PBE0-D3(BJ)//ωB97X-D3(BJ) gives the gas-phase dissociative electron attachment e⁻ + BMe2(dmae) → BMe(dmae) + CH3⁻ (dmae: 2-dimethylaminoethoxo) (remark: not checked against measurements) a thermodynamic threshold (T = 0 K) of 4.01 eV.

HSE06 on r2SCAN geometries gives an O atom (bonded to 3 Ga; 3.89 Å from the defect) at interstitial H (charge -1; as a hydroxyl; nearest metals Ga at 2.4 Å, Ga at 2.5 Å, Ga at 2.7 Å, Ga at 3.3 Å and Ga at 3.3 Å) in amorphous Ga<sub>2</sub>O<sub>3</sub> (a-Ga<sub>2</sub>O<sub>3</sub>) (remark: such values missed their lab check; a learned potential made the glass; metals trap two of the electrons; includes a lasting rearrangement of the glass) a NQCC C_Q for ¹⁷O of 6.76 MHz.

BEEF-vdW on rev-vdW-DF2 geometries gives an ordered monolayer of the alcohol C10H5F17O (R-OH → RO* + H*, R = 1H,1H,2H,2H-perfluorodecyl, H* on a surface anion) on bare tetragonal SrTiO3(001), TiO2-ended (Γ = 3.3 molecules nm⁻², 1/cell) (remark: not checked against measurements) a reaction energy per molecule relative to the uncoated surface and gas-phase molecules (negative = favorable) of -1.91 eV.

r²SCAN predicts that Ar at the Σ9 (114)[1-10] symmetric tilt grain boundary in bcc Mo (substituting for Mo 1.3 Å from the boundary plane, one solute atom per 0.84 nm²) (remark: this method missed its lab check) has a solute binding energy relative to a substitutional site in bulk Mo, negative if bound of -1.52 eV.

ωB97X-D3(BJ) predicts that the reactant complex of the gas-phase abstraction NbH3Cp2 + NH2 → NbH2Cp2 + NH3 (doublet state) has a S − S(separated reactants) at 298 K and 1 bar of -103.1 J/(mol K), a Σq_Hirshfeld (atoms of reactant 1) of 0.03 e and a summed atomic spin populations Σρ_spin of the reactant 1 fragment of 0.01.

r²SCAN predicts that TiO<sub>2</sub> (#136) (rutile-type, [110] uniaxial tension, all other stress components relaxed) (remark: past the first instability in r2SCAN) has an energy relative to the unstrained structure at 1% tensile strain of 1.4 meV/atom, an energy relative to the unstrained structure at 2.5% tensile strain of 8.2 meV/atom, an energy relative to the unstrained structure at 5% tensile strain of 30.5 meV/atom, an energy relative to the unstrained structure at 7.5% tensile strain of 63.8 meV/atom, an energy relative to the unstrained structure at 10% tensile strain of 105.0 meV/atom and an energy relative to the unstrained structure at 12.5% tensile strain of 150.9 meV/atom.

r2SCAN ΔSCF gives the metal atom (of those within 4 Å) whose 1s level changes most at an O vacancy (charge +2) in amorphous oxide of In and Zn in the atomic ratio 1:5 (remark: not checked against measurements; a learned potential made the glass; some sites aren't minima in HSE06; some sites include a lasting rearrangement of the glass) a site-to-site variation (1σ) in the Zn 2p core-level shift across the 24 sites where the atom in question is Zn of 0.31 eV.

r²SCAN predicts that a regular In-O bond near the interface of Al<sub>2</sub>O<sub>3</sub> on cation-terminated In<sub>0.5</sub>Ga<sub>0.5</sub>As(001) (0.5 Å into the amorphous Al2O3 from interface 1, the upper cation-terminated (001) face of In0.5Ga0.5As against Al2O3, total charge 0, reaction: among the atoms of In-O + H2, a step that breaks As-In, As-In, Ga-O, In-O and H-H and forms In-O, In-O, Ga-H and O-H) (remark: one path at one site in one model; a more direct path may be much lower; the products have a lower arrangement; only H's modes are counted; not checked against measurements) has a zero-point energy correction to the forward activation energy, with hydrogen of -0.054 eV, a ΔZPE of the forward barrier for D of -0.038 eV, a zero-point shift of the backward barrier, protium of -0.129 eV, a ZPVE correction to the reverse reaction barrier with D of -0.091 eV, a ZPE(final state) − ZPE(initial state), H isotope of 0.075 eV and a zero-point energy correction to the reaction energy, with deuterium of 0.053 eV.

B3LYP-D4/C-PCM gives the H<sub>2</sub>O<sub>2</sub>-induced oxidation in water of the Si–Ge linkage in a Si(GeH<sub>3</sub>)(OH)<sub>2</sub>–GeH<sub>3</sub> cluster representing SiGe (+1 explicit H2O, [etchant] = 1 M, multi-step oxidation mechanism) (remark: this method missed its lab check; ωB97M-V's barriers for Ge and SiGe are far above those from measured etch rates) a free energy difference at 25 °C between the two points that fix the ωB97M-V barrier (upper minus lower) of 108.7 kJ mol⁻¹.

HSE06 gives the (Be<sub>Si</sub> + H<sub>i</sub>) complex in 4H-SiC (ground-state structure at each charge state q) (remark: not checked against measurements) a lowest eigenvalue of the elastic dipole tensor in charge state -1, with the Fermi level at the VBM (positive for lattice expansion) of -0.6 eV, a second-largest principal value of the elastic dipole tensor P<sub>ij</sub> at q = -1 with the Fermi level at the valence band edge (positive sign for expansion) of -0.6 eV and a maximum eigenvalue of the elastic dipole tensor P<sub>ij</sub> for q = -1 and E<sub>F</sub> = E<sub>VBM</sub> (positive = expansive) of 13.3 eV.

r2SCAN+rVV10 predicts that NaCl-type Zn<sub>0.67</sub>Mg<sub>0.33</sub>O with Si on 2.08% of cation sites, compensated by 2.08% cation-site vacancies (fully relaxed, single Zn<sub>30</sub>Mg<sub>16</sub>SiO<sub>48</sub> SQS) has an average QTAIM atomic charge of Zn of 1.33 e, an average QTAIM atomic charge of Mg of 1.75 e, an average QTAIM atomic charge of Si of 3.29 e and an average QTAIM atomic charge of O of -1.48 e.

r2SCAN ΔSCF on HSE06 geometries predicts that an N atom (bonded to 3 Si at 1.74 to 1.75 Å; 2.8 Å from the defect's centre; 1.4 Å into the amorphous Si4O5N2 from the interface) at a Si dangling bond (backed by three Si, a centre of the Pb family) with N in place of the Si (charge 0; 0.8 Å into the Si from the interface) in a stack of Si(001)–Si<sub>4</sub>O<sub>5</sub>N<sub>2</sub> interface (remark: atoms' shifts narrowly missed their lab check; one small model of the interface) has a N 1s chemical shift relative to the same atom in the absence of the defect of 0.23 eV.

PBEsol on rescaled r2SCAN geometries predicts that a freestanding nanowire (growth direction [100], diameter 0.48 nm) of AuAl<sub>2</sub> (#225) (6 atoms per unit cell, composition Al<sub>4</sub>Au<sub>2</sub>) (remark: not checked against measurements) has an energy per atom relative to the bulk crystal at 0 K of 1.393 eV per atom and an excess energy per unit nominal surface area at 0 K of 1.48 J/m^2.

PBEsol on r2SCAN geometries gives interstitial Ge in amorphous Si<sub>2</sub>N<sub>2</sub>O (in charge state 0, mean value across supercells) (remark: not checked against measurements; a learned potential made the glass; a lower path may be missing; the guest binds to a flaw of the glass in some cells) an E<sub>m</sub> for migration 10 Å away from the lowest-energy site of 3.26 eV.

rev-vdW-DF2 predicts that CH2C(CH)CH2 adsorbed on Al/Cu-terminated η2-CuAl(001) (axes b < c < a) has an adsorbate net charge from Bader charge analysis of -1.85 e, a work function shift on adsorption at 1 adsorbate per 1.23 nm² of -0.03 eV and a maximum harmonic vibrational wavenumber of the adsorbate of 3049 cm-1.

LAK on r2SCAN geometries predicts that the 48 Zn atoms in amorphous oxide of In and Zn in the atomic ratio 1:2 (undefected host, quenched structure no. 5) (remark: such values missed their lab check; a learned potential made the glass) has an average magnitude of the ⁶⁷Zn quadrupole coupling constant C_Q over all Zn atoms of 19.7 MHz, a mean absolute ⁶⁷Zn C_Q of the 42 ZnO4 sites of 19.9 MHz and a mean absolute ⁶⁷Zn C_Q of the 6 ZnO5 sites of 18.3 MHz.

rev-vdW-DF2 predicts that the reaction cyclo[C(CH<sub>3</sub>)N(CH<sub>3</sub>)SiHN(CH<sub>3</sub>)]* → cyclo[C(CH<sub>3</sub>)N(CH<sub>3</sub>)SiN(CH<sub>3</sub>)]* + H* on Ni/Si-terminated NiSi(010) (axes b < a < c) has a silicon-hydrogen distance in the activated complex (bond being broken) of 1.61 Å, a rigid-slab imaginary frequency at the first-order saddle point, given as a positive number of 800 cm-1, a net Bader charge of the adsorbate at the transition state of -0.89 e and a ZPE correction to E<sub>a</sub>,fwd of -0.06 eV.

r²SCAN predicts that Al<sub>Ge</sub> in alpha-quartz GeO<sub>2</sub> (#152) (spin state with total moment 1 μB for defect charge 0 and 0 μB for defect charge -1) has a ΔQ in the one-dimensional configuration coordinate diagram (0/-1) of 1.82 amu^½ Å and a ΔR<sub>max</sub> between charge states 0 and -1 of 0.09 Å.

RPBE predicts that interstitial C at the asymmetric 35.4° grain boundary (1 -4 1)/(-11 -4 5) (Σ27) in fcc Ir (site ranked 76 of 148 from the most stable by a learned potential, 1.06 solute atoms per nm²) (remark: not checked against measurements; the solute changed the boundary's structure) has an impurity segregation energy from the most stable site in the iridium bulk (negative if the impurity is bound) of -0.56 eV.

rev-vdW-DF2 gives Al(CH<sub>3</sub>)<sub>2</sub>Cl on Al/Rh-terminated RhAl(110) with 3.0 preadsorbed PF<sub>3</sub> per nm² (surface cell area 1.01 nm²) (remark: this method missed its lab check on clean surfaces) a ΔE<sub>ads</sub> (negative for stable adsorption) of -1.40 eV and a ΔΔE_ads vs. clean surface (positive = weaker binding) of 0.22 eV.

rev-vdW-DF2 predicts that the band of the symmetric Hf-Cl stretch of Cl bonded to Hf and In (mixed with the Hf-P stretch of P bonded to Hf and three In; one mode per cell) at the reacting site after the step HfCl4 → HfCl3* + Cl* on pristine InP(110) (cell area 1.5 nm²) (remark: the product may have lower forms) has a harmonic frequency ω of 339 cm-1.

r2SCAN with HSE06 band edges gives Ar<sub>i</sub> in ordered Hf<sub>0.5</sub>Zr<sub>0.5</sub>O<sub>2</sub> (#4) (ordered phase of the alloy, optimal growth conditions for incorporation, Ar chemical potential 0 eV relative to its elemental reference) (remark: a lower state may be missing; the guest may have taken a host atom's site; not checked against measurements) a formation energy at the VBM for charge state +2 of 3.72 eV.

RPBE//rev-vdW-DF2 predicts that H<sub>2</sub>* dissociation to 2 H* on Ru(0001) pre-covered with 6.9 Cl atoms/nm² (surface cell area 1.02 nm²) (remark: not checked against measurements) has a ΔE<sub>rxn</sub> (species adsorbed separately) of -0.22 eV.

HSE06 ΔSCF on r2SCAN+rVV10 geometries predicts that an O atom (in ClH2NOV; bonded to V; accepting 2 H bonds from O) of the adsorbed product of the step O-VOCl2* + NH3 → O-VOCl(NH2)* + HCl (earlier: VOCl3 binds at O-H and loses Cl as HCl) on α-cristobalite SiO2(101) with 4.9 single silanols per nm² (coverage 0.61 per nm²) (remark: not checked against measurements; the product may have lower forms) has an E<sub>B</sub>(O 1s) − E<sub>B</sub>(O 1s, O bonded to V in VOCl<sub>3</sub> gas) of -1.18 eV.